First-principles data

| crystal | symmetry | system | method | remark | result |
|---|---|---|---|---|---|
| gaseous Ni(CO)3(CNMe) | - | name: tricarbonyl(methyl isocyanide)nickel | ωB97X-D3(BJ) | - | Hirshfeld charge on Ni -0.09 e; Hirshfeld fragment charge of each CO ligand -0.02 e; Hirshfeld charge on the methyl isocyanide ligand 0.16 e |
| hexagonal MoSi2 | - | B_Si, each chemical potential set to the energy per atom of the pure element | r2SCAN with HSE06 band edges | an unsure finite-size correction; not checked against measurements | defect formation enthalpy with the Fermi energy at midgap 1.02 eV; defect charge state q (E_F at midgap) -1 e |
| a-InGaZnO (In:Ga:Zn = 1:3:6) | - | O atom (bonded to 3 Ga; 3.25 Å from the defect) at an O vacancy (charge +2; the missing O was bonded to 1 Ga and 3 Zn; nearest metals Zn at 2.2 Å, Ga at 2.5 Å, Zn at 2.6 Å, Zn at 2.7 Å and Zn at 3.4 Å) | HSE06 on r2SCAN geometries | such values missed their lab check; a learned potential made the glass; the sign means little, as η is near 1 | ¹⁷O quadrupole coupling constant (C_Q) 6.03 MHz |
| clean Ru(0001) surface after uptake of 5.3 Cl atoms/nm² | - | reaction Cl(g) → Cl(surface), 0.76 nm² surface cell | r2SCAN+rVV10 | this method missed its lab check | average reaction energy from zero to this coverage -4.17 eV |
| polar orthorhombic HfO2 with Si substituting for 6.25% of the cations | - | film orientation (001), biaxial strain -3%, alloy model: one Hf30Si2O64 SQS, domain state: single, tensor axes: 1 = long axis, 3 = P direction from the fluorite reference | DFT-PBEsol | not checked against measurements | C44 91 GPa; C55 100 GPa; C66 143 GPa |
| rhombohedral YOF | - | B_Y | DFT (r2SCAN) | this charge state isn't settled | d_NN(B–O) at q = -1 1.38 Å; distance of the B atom from the lattice site, charge -1 1.20 Å; d_NN(B–O) at q = -2 1.33 Å; distance of the B atom from the lattice site, charge -2 0.65 Å |
| clean Co(0001) surface | - | reaction Ru(EtCp)2 → C14H17Ru* + H* (by C-H scission; Ru(EtCp)2 = bis(ethylcyclopentadienyl)ruthenium) at a full inhibitor layer of bis(dimethylamino)dimethylsilane (bound by SiMe2(NMe2)2 → SiC6H17N2* + ½ H2; 0.7 per nm²), 1.47 nm² supercell | rev-vdW-DF2//r2SCAN+rVV10 | not checked against measurements; the inhibitors move aside, over an unknown barrier | energy of the transition state with respect to the separated reactants -0.61 eV; inhibitor-induced shift in transition-state energy (inhibited minus uninhibited surface, each at its best site) -0.23 eV |
| AlN(0001) covered by 3/4 ML NH2 + 1/4 ML NH3 at Al atop sites | - | band of the antisymmetric N-H stretch of weakly hydrogen-bonded NH2 bonded to Al (6 modes per cell), cell area 1.0 nm² | rev-vdW-DF2 | the slab has an unscreened polarization field | bond length averaged over the stretching bonds 1.021 Å |
| the aqueous cleavage of the Si-H bond of Si(OH)2F-H by HF | - | 3 further explicit waters, etchant at 1 mol/L, associative path | r2SCAN-D4/SMD//B3LYP-D4 | this method missed its lab check | Δ‡G at 25 °C (greatest increase from the reactants or any preceding local minimum) 50.1 kJ/mol; log10 k (Eyring, per bond, k in s⁻¹, 25 °C, 1 M etchant) 4.0 |
| CHOH adsorbed on (110)-oriented Mo precovered with ethylbenzene at 1.7 × 10¹⁴ molecules/cm² | - | 1.75 nm² cell, PhEt: ethylbenzene | optB88-vdW//rev-vdW-DF2 | the same calculation in rev-vdW-DF2 missed its lab check on clean surfaces; the search may have missed a lower arrangement of the layer | formation energy relative to CH4(g), H2O(g) and H2(g) 1.08 eV |
| N occupying the oxygen site in a-InGaZnO4 cooled from the melt at 270 K/ps | - | charge +1, as N bonded to an O, with O bonded to Ga at 2.08 Å, In at 2.23 Å, Ga at 2.32 Å, and N bonded to Ga at 1.86 Å, Zn at 2.08 Å, In at 2.17 Å | DFT (r2SCAN) | a learned potential made the glass | O-N bond length 1.544 Å; highest harmonic vibrational frequency of the defect atoms (host fixed) 769 cm-1; Bader partial charge on that oxygen -0.92 e; Bader partial charge on that nitrogen -0.90 e |
| polar orthorhombic (Pca21) HfO2 | - | biaxial strain -1% in the (001) film plane, domain-wall-free switching along the path that swaps polar and spacer layers | HSE06 on r2SCAN+rVV10 geometries | - | calculated VBM–CBM gap (at the transition state) 6.43 eV |
| Ag | Fm-3m | Hf_Ag | RPBE + defect scattering theory | - | residual resistivity per atomic percent in the dilute limit 10.7 μΩ cm per at.% |
| SiH2Cl2 on the chlorinated rutile TiO2(110) surface carrying 2.6 terminal and 2.6 bridging Cl atoms per nm² | - | undissociated, 0.87 molecules/nm² | r2SCAN+rVV10 | at best metastable, as a reacted form is lower in r2SCAN+rVV10 | Bader charge on the adsorbate (net, positive for electron loss) 0.05 e; change in vacuum level on adsorption -0.31 eV |
| OH/H-terminated Si(100)-(2×1), one OH and one H per dimer, with the OH groups all on one side of the row | - | etch step (*Si)2(*SiH)Si(OH) + HF(g) → (*Si)2SiF(OH) + *SiH2 (HF breaking the Si-Si dimer bond), 1.18 nm² surface cell | transition-state theory on ωB97M-V//r2SCAN+rVV10 | r2SCAN+rVV10 missed its lab check on barriers; a higher saddle may lie on the way; a lower path may exist | log10 of the rate of passing over the activation barrier in s⁻¹ per available site, gas reactant at 1 Torr, 250 °C -9.4; log10 of the rate of passing over the activation barrier in s⁻¹ per available site, gas reactant at 1 Torr, 600 °C -4.3; log10 of the surface reaction rate constant in s⁻¹ at 25 °C, from the adsorbed state -18.7; log10 of the surface reaction rate constant in s⁻¹ at 250 °C, from the adsorbed state -5.0; log10 of the surface reaction rate constant in s⁻¹ at 600 °C, from the adsorbed state 2.4 |
| Ti(OiPr)4 adsorbed on fluorinated wurtzite ZnO(10-10), with 11.9 F per nm² | - | undissociated, 0.50 molecules/nm² | r2SCAN+rVV10 | the surface is metastable, as it has a lower form; a bond of the surface opens | shortest bond from adsorbate Ti to surface F 2.15 Å; shortest bond from adsorbate O to surface Zn 1.91 Å; maximum change in Ti–O bond length upon adsorption 0.152 Å; maximum change in C–O bond length upon adsorption 0.041 Å |
| W at the Rh/β-Si3N4 coincidence phase boundary, (111) plane of Rh against (0001) plane of β-Si3N4 | - | area per solute 1.56 nm², supercell with 25:3 surface cells, rotation angle 30°, in-plane strains in Si3N4 of 2% and 2% | DFT (r2SCAN) | not checked against measurements; an idealized interface, with no sites tried inside the Si3N4; the host has moments that may be an artifact; may not be fully relaxed | free-surface segregation energy in rhodium, solute on the Rh fracture surface, referenced to a bulk substitutional site (negative if bound) -0.42 eV |
| homogeneous gas-phase protolytic reaction between SiCl(CH3)3 and N2H4 producing SiCl(CH3)2(NHNH2) and CH4 | - | - | PW6B95-D3(BJ)//ωB97X-D3(BJ) | the same calculation in ωB97M-V missed its lab check on activation energies | singlet TS enthalpy relative to isolated reactants (T = 298 K) 211.7 kJ/mol |
| isolated system of one neutral carbon atom and one neutral strontium atom | - | screened-to-unscreened ratio of the internuclear potential, for the lowest state found | scalar-relativistic r2SCAN | not checked against measurements | screening function at an interatomic distance of 0.125 Å 0.406; screening function at an interatomic distance of 0.15 Å 0.351; screening function at an interatomic distance of 0.2 Å 0.272; screening function at an interatomic distance of 0.25 Å 0.220; screening function at an interatomic distance of 0.3 Å 0.179; screening function at an interatomic distance of 0.35 Å 0.144 |
| a-InGaZnO (In:Ga:Zn = 3:1:1) | - | O atom (neighbours Zn at 1.94 Å (which has 4 O), In at 2.01 Å (5 O), In at 2.10 Å (6 O), Zn at 2.19 Å (4 O); 2.2 Å from the defect) at an O vacancy (charge +2; the missing O was bonded to 2 In, 1 Ga and 1 Zn; nearest metals Zn at 2.1 Å, In at 2.4 Å, Ga at 2.5 Å, In at 2.7 Å and Zn at 3.3 Å) | r2SCAN ΔSCF | not checked against measurements; a learned potential made the glass; includes a lasting rearrangement of the glass; without the cell's charged background, about 0.2 eV higher per unit of positive charge | O 1s core-level shift (CLS) from the mean O binding energy in the pristine film 0.32 eV |
| reaction cyclo[CH(SiH2)CHCHCHCH]* → cyclo[CH(SiH)CHCHCHCH]* + H* on Si-terminated C49-TiSi2(021) (axes a < c < b) | - | - | r2SCAN+rVV10//rev-vdW-DF2 | not checked against measurements | surface reaction energy ΔE, each adsorbate in its own cell -0.57 eV |
| amorphous In-Ga-Zn oxide (In:Ga:Zn = 1:1:4) | - | O atom (bonded to 1 In, 1 Ga and 1 Zn; 1.85 Å from the defect) at interstitial H (charge -1; as a hydroxyl; nearest metals Ga at 2.5 Å, Zn at 2.6 Å, Zn at 2.6 Å, In at 2.6 Å and Zn at 2.7 Å) | DFT (r2SCAN) | not checked against measurements; a learned potential made the glass; it may ionize in a larger cell; metals trap two of the electrons, and in HSE06 such forms are almost never as stable as charge +1; without the cell's charged background, about 0.2 eV higher per unit of positive charge; with the core hole its sign may differ | O 1s XPS binding energy shift (initial-state approximation) referenced to the mean of all O sites in the defect-free film 0.23 eV; initial-state chemical shift of the O 1s XPS binding energy from the same atom's defect-free value 0.26 eV |
| cation–anion codoped Pca2₁ HfO2 (Nb on 12.5% of cation sites, N on 6.25% of anion sites) | - | cell and ions relaxed to zero stress, single Hf28Nb4O60N4 SQS cell, single-domain state, 1 along the long axis, 3 along P measured from the fluorite phase | r2SCAN+rVV10 | not checked against measurements | piezoelectric tensor element e33 -1.21 C/m²; piezoelectric tensor element e31 -1.86 C/m²; piezoelectric tensor element e32 -1.53 C/m²; piezoelectric tensor element e15 -0.37 C/m²; piezoelectric tensor element e24 0.68 C/m² |
| hydroxylated monoclinic ZrO2(-111) facet bearing 4.5 bridging OH groups per square nanometer | - | reaction O-H* + Ru(tmm)(CO)3 → O-Ru(CO)3(tmm·H)* (Ru(tmm)(CO)3 = tricarbonyl(trimethylenemethane)ruthenium) at a full inhibitor layer of acetylacetone (enol) (bound by Hacac + OH* → C5H7O2* + H2O; 3.0 per nm²), 1.33 nm² supercell | rev-vdW-DF2//r2SCAN+rVV10 | not checked against measurements; from a constrained structure, not a true saddle | energy of the transition state with respect to the separated reactants 3.17 eV; barrier height measured from the adsorbed state 3.59 eV; inhibitor-induced shift in transition-state energy (inhibited minus uninhibited surface, each at its best site) 2.78 eV |